Computed values

FeCo$_2$Pt (Pmm2) (+2.4% uniaxial strain parallel to [010]) was studied in EAM (force field), where its strain energy E$_s$ equals 5.197 meV atom⁻¹ and its uniaxial stress (+ tensile, − compressive) equals 5.878 GPa.